Calculated properties

gallium mononitride, complex formed by interstitial lithium and calcium incorporated on the gallium sublattice, charge +1, spin 1/2, about Cs symmetry by r2SCAN on HSE06 geometries → summed spin population Σρ(Ca) 0.04 electrons, summed spin population Σρ(Ga) -0.02 electrons, summed spin population Σρ(Li) 0.00 electrons, summed spin population Σρ(N) 0.98 electrons
(0001)-oriented α-Al2O3 with a hydroxylated surface, 15.3 bridge-bonded OH per nm², reaction O-H* + Cu(acac)2 → O-Cu(acac)* + Hacac (first ligand exchange), 1.37 nm² cell by RPBE//r2SCAN+rVV10 (remark: r2SCAN+rVV10 missed its lab check on barriers; a lower path may exist; the saddle may be that of another motion) → forward reaction barrier from the adsorbed state 1.59 eV, transition state energy with respect to the isolated reactants 2.08 eV, activation energy of the reverse reaction starting from the adsorbed products 0.38 eV, overall activation energy, largest rise from any state to a later one, with desorption included 2.08 eV
Si(110) with a single hydrogen atom chemisorbed on each first-layer silicon atom, etch step (*Si)(*SiH)SiBr2 + Br2(g) → (*Si)SiBr3 + *SiHBr (Br2 breaking the Si-Si chain bond; once the site has reacted with 1 HBr), 1.25 nm² cell by r2SCAN+rVV10 (remark: a ligand bridges two atoms, which the equation doesn't show; its k-points omit Γ, so the gap may be too wide) → highest occupied energy level of the slab relative to vacuum after the reaction step and removal of any gaseous product -5.65 eV, vacuum-referenced energy of the slab's lowest unoccupied state after reaction and desorption of any volatile product -4.30 eV
amorphous SiO2 with 2.1 OSiMe3 and 2.1 OH per nm², C atom (in C7H6O; bonded to H, O and C, and to C of the surface) of reacted benzaldehyde (turned into C8H9O (with CH3 from the slab, on Si)), coverage 0.69 per nm² by HSE06 ΔSCF on r2SCAN+rVV10 geometries (remark: its lab check passed, but had no case like this; one small patch, and a learned potential made the glass; the surface is metastable, as it has a lower form; other products may be lower) → C 1s BE (vs. E_vac of the adsorbate-free surface, one-point calibration to experiment) 291.53 eV
amorphous 2:1:2 indium-gallium-zinc oxide, Zn atom (bonded to 5 O; 2.83 Å from the defect) at interstitial H (charge -1; as a hydroxyl; nearest metals In at 2.6 Å, In at 2.6 Å, Zn at 2.8 Å, In at 2.9 Å and Zn at 3.1 Å) by r²SCAN (remark: not checked against measurements; a learned potential made the glass; it may ionize in a larger cell; metals trap two of the electrons, and in HSE06 such forms are almost never as stable as charge +1; without the cell's charged background, about 0.2 eV higher per unit of positive charge; with the core hole its sign may differ) → initial-state ΔBE(Zn 1s) vs. the Zn mean in the defect-free film -0.47 eV, defect-induced initial-state shift in the Zn 1s binding energy of the same atom -0.17 eV
amorphous HfO2 with a surface OH density of 6.7 nm⁻², O atom (in C4H10O3P; bonded to H and P; donating an H bond to O) of reacted BuPO3H2 (split into C4H10O3P (on Hf) and H (on O)), coverage 0.42 per nm² by HSE06 ΔSCF on r2SCAN+rVV10 geometries (remark: not checked against measurements; one small patch, and a learned potential made the glass; other products may be lower) → core-level O 1s binding-energy shift (relative to O bonded to H and P in gaseous BuPO3H2) -2.51 eV
4H-SiC(11-20) with an overlayer of SiO2, Si atom (bonded to 2 O at 1.65 to 1.68 Å, 1 C at 1.88 Å and 1 Si at 2.37 Å; 1.5 Å from the defect's centre; 0.7 Å into the amorphous SiO2 from the interface) at an O vacancy (charge -2; 2.0 Å into the amorphous SiO2 from the interface) in a stack by r2SCAN ΔSCF on HSE06 geometries (remark: atoms' shifts narrowly missed their lab check; one small model of the interface; its carriers may lie in a trap of the stack's own; the defect has rebonded away from its first site; the frozen core made Si's shifts 12% too large in test molecules) → Si 2p chemical shift relative to the same atom in the absence of the defect -1.76 eV
Zr_Si near the o-phase Hf0.5Zr0.5O2(100)/amorphous SiO2 heterointerface, 1.1 Å into the amorphous SiO2 from interface 1, at a site bonded to 4 O by HSE06 (remark: one site in one model) → net magnetic moment (spin only) in charge state -1 1 μ_B, closest-neighbor bond length of the Zr atom, to O, charge state -1 1.861 Å, partial charge of the zirconium atom from intrinsic atomic orbitals, charge state -1 1.21 e, largest Hirshfeld-projected spin on any one atom, an Zr atom, charge state -1 0.78 μ_B
cubic BN (F-43m) with Ge on 1.56% of the N sites (1.3×10²¹ cm⁻³), periodic array of neutral dopants, at the undoped r2SCAN lattice, site symmetry 3m, no spin-orbit coupling by HSE06 on r2SCAN geometries (remark: not checked against measurements; another form is close in energy, and other methods may prefer it) → theoretical center energy of the second-lowest minority-spin in-gap band relative to Ev 3.54 eV, theoretical lower edge of the second-lowest minority-spin impurity band in the band gap relative to the VBM 3.26 eV, theoretical top of the second-lowest in-gap impurity band (minority spin) vs. VBM 3.78 eV, occupation fraction of the 2nd-lowest minority-spin gap-state band 0.0 %, Ge character of the second-lowest minority-spin in-gap impurity band 36 %, weight of the second-lowest minority-spin in-gap impurity band on the atoms neighboring Ge 30 %
bare InP(110) following chlorine adsorption, 2.7 × 10¹⁴ cm⁻² Cl added, removal of one surface atom as InCl(g), 1.47 nm² cell by r2SCAN+rVV10 (remark: not checked against measurements; a rebuilt layer, which a real surface needn't reach; an upper bound) → lowest-energy removal cost among the sites examined, any ligands taken off the surface 2.67 eV
O-vacancy defect near the interface of an amorphous Al2O3 film on amorphous SiO2, 5.2 Å into the amorphous Al2O3 from interface 1, total charge +2, reaction: H in the O vacancy + H on a nearby anion → the vacancy + H2 by HISS (remark: one path at one site in one model; the vacancy has moved by the end; an end point may not be fully relaxed; may include a change elsewhere in the stack; not checked against measurements) → reverse reaction barrier 1.40 eV, total-energy change from initial to final state -0.83 eV
amorphous oxide of Ga and Zn in the atomic ratio 1:5, Zn atom (bonded to 4 O at 1.91 to 2.40 Å), defect-free, quenched sample 5 by HSE06 on r2SCAN geometries (remark: such values missed their lab check; a learned potential made the glass) → electric quadrupole interaction constant C_Q(⁶⁷Zn) 44.6 MHz
amorphous 2:1:1 indium-gallium-zinc oxide, O atom (bonded to 1 In, 2 Ga and 1 Zn; to 2 In and 2 Ga without the defect; 2.81 Å from the defect) at two interstitial H from a split H2 (charge 0; as one H on metal and a hydroxyl; the metals nearest to either H are In at 1.7 Å, Zn at 2.5 Å, Ga at 2.6 Å, In at 2.6 Å and Ga at 3.0 Å) by LAK on r2SCAN geometries (remark: such values missed their lab check; a learned potential made the glass; the structure isn't a minimum in HSE06) → C_Q(¹⁷O) 3.39 MHz
short-circuited Ir(111)/Hf0.5Zr0.5O2(111)/Ir(111) capacitor with the film in the ferroelectric Pca2_1 phase, 6 cation planes thick, ordered alloy, fcc Ir strained to fit the film, abrupt single-domain model, polarization counted from cubic fluorite, with 1/2 O removed for each outermost cation at its top interface, polarized toward the top interface, at the interface that the polarization points away from by r2SCAN+rVV10 (remark: not checked against measurements) → number of contacts from film Zr to electrode Ir, normalized by interface area 13.3 per nm², shortest contact distance between film Zr and electrode Ir atoms 3.04 Å, ⟨d⟩ of Zr(film)–Ir(electrode) contacts 3.39 Å
reactant-side complex (gas-phase ligand exchange, SnH3(CH3) + BH3 → SnH4 + BH2CH3), singlet by ωB97X-D3(BJ) → B–C separation for the bond created by the reaction 3.43 Å, B-C MBO (bond formed on reaction) 0.00
4H-SiC(0001) with an overlayer of Al2O3, O atom (bonded to 1 Si at 1.67 Å and 1 Al at 1.77 Å with an angle of 127°; 2.3 Å from the defect's centre; 0.9 Å into the amorphous Al2O3 from the interface at the Si face (0001) of 4H-SiC) at an O vacancy (charge +2; 2.9 Å into the amorphous Al2O3 from the interface at the Si face (0001) of 4H-SiC) in a stack by r2SCAN ΔSCF on HSE06 geometries (remark: atoms' shifts narrowly missed their lab check; one small model of the interface; includes a wider rearrangement of the stack; atoms move off their sites) → O 1s chemical shift relative to the same atom in the absence of the defect -0.35 eV